DFT results

With hybrid DFT (HSE06), we obtain for Mg2LaTaO6 [R-3] (+3% uniaxial strain along [11-20]) (remark: doubtful) a hole mass (harmonic mean over directions) of 2.477 m_e.